formula & space group & theory & remark & excess enthalpy over a mechanical mixture of C2/m Fe$_2$Ir$_4$Pt$_3$ and C2/m Fe$_2$Rh$_4$Pt$_3$ [meV per atom] \\
\hline
Fe$_2$Ir$_3$RhPt$_3$ & No. 8 & DFT (LDA) & not the ground state; doubtful: it includes the strain energy of another functional's geometry & -9.531 \\